Calculations on the gas-phase reaction NbO(OH)3 → NbO(OH)2 + OH with PBE0-D3(BJ) yield a Nb-O distance to the leaving ligand in the reactant of 1.903 Å, a total Wiberg-Mayer bond order to the leaving ligand of 0.92, a relaxed force constant of the bond that breaks of 373 N/m, a Bader charge on the leaving ligand in the reactant of -0.60 e and an electronic dissociation energy to unrelaxed fragments of 514 kJ/mol.